First-principles data

HfTi3O8 (Cmmm), +3% biaxial strain in the (100) plane by r2SCAN → maximum first-shell bond length around titanium 2.093 Å, lattice strain perpendicular to the (100) planes -1.222 %
HfTi2IrSi4 (Pm, no. 6), -1.5% biaxial strain in the (001) plane by PBEsol → maximum first-shell bond length around titanium 2.776 Å, lattice strain perpendicular to the (001) planes 2.059 %
Ti2Sn2S5Te3 (Pm), -2.4% biaxial strain in the (001) plane by PBE+D3(BJ) → maximum first-shell bond length around titanium 2.475 Å, lattice strain perpendicular to the (001) planes 1.865 %
TiB (Pnma, no. 62), -1.6% biaxial strain in the (001) plane by PBEsol → maximum first-shell bond length around titanium 2.539 Å, lattice strain perpendicular to the (001) planes 0.673 %
TiNbGe2 (Amm2, no. 38), +1.5% biaxial strain in the (100) plane by PBEsol → maximum first-shell bond length around titanium 3.106 Å, lattice strain perpendicular to the (100) planes -1.262 %
orthorhombic perovskite BaTiO3 by PBE → maximum first-shell bond length around titanium 2.252 Å
WTiSi2 (Pmm2), -1% biaxial strain in the (001) plane by r2SCAN → maximum first-shell bond length around titanium 3.036 Å, lattice strain perpendicular to the (001) planes 1.049 %
ordered Hf0.5Ti0.5O2 (Pmmm, no. 47), +1% biaxial strain in the (001) plane by r2SCAN → maximum first-shell bond length around titanium 2.040 Å, lattice strain perpendicular to the (001) planes -0.377 %
CrTi2HfN4 (Pmmm, no. 47) by PBEsol → maximum first-shell bond length around titanium 2.185 Å
ordered Hf0.25Ti0.75Si (Pm, no. 6), +1% biaxial strain in the (001) plane by r2SCAN → maximum first-shell bond length around titanium 2.820 Å, lattice strain perpendicular to the (001) planes -0.815 %
ZrTiSi4 (Amm2), -1% uniaxial strain along [010] by PBE → maximum first-shell bond length around titanium 2.789 Å, strain averaged over the two transverse directions 0.288 %
ZrTaTi2Si4 (Cmmm, no. 65) by PBEsol → maximum first-shell bond length around titanium 2.918 Å
Ba3Ti2ZrO9 (Cmmm, no. 65), -2.4% biaxial strain in the (001) plane by r2SCAN → maximum first-shell bond length around titanium 2.079 Å, lattice strain perpendicular to the (001) planes 1.663 %
ordered Hf0.25Zr0.5Ti0.25N (Pmm2, no. 25) by PBE → maximum first-shell bond length around titanium 2.258 Å
ZrTi2N3 (Immm), -1% uniaxial strain along [010] by PBE → maximum first-shell bond length around titanium 2.218 Å, strain averaged over the two transverse directions 0.222 %
TiSi2O6 (C2, no. 5), +0.8% uniaxial strain along [010] by PBEsol → maximum first-shell bond length around titanium 1.806 Å